DFT results

At the rev-vdW-DF2 level, Al2NP (R3m) (remark: without LO-TO splitting) shows a highest phonon wavenumber at q = 0 (without LO–TO splitting) of 634 cm⁻¹.

At the DFT-PBEsol level, AgCd2AlTe4 (I-42m) (+3% biaxial strain in the (001) plane) (remark: without LO-TO splitting) shows a highest phonon wavenumber at q = 0 (without LO–TO splitting) of 294 cm⁻¹.

At the PET-OMAD-S (machine-learned potential) level, Zr6Zn2AlIn3 (I4mm) (on the lattice of Ti6Zn2AlIn3) (remark: without LO-TO splitting) shows a highest phonon wavenumber at q = 0 (without LO–TO splitting) of 356 cm⁻¹.

According to DFT-r2SCAN, InGa3PSb2As (Pmm2) (-1% uniaxial strain along [001]) (remark: without LO-TO splitting) has a highest phonon wavenumber at q = 0 (without LO–TO splitting) of 310 cm⁻¹.